Sr$_2$LaTa$_3$O$_{11}$ in Immm
functional: r2SCAN with the gap of HSE06, with independent particles
highest principal refractive index at 633 nm: 2.05

strontium gallium tantalate in I4/m
functional: r2SCAN with the gap of HSE06, with independent particles
highest principal refractive index at 633 nm: 2.03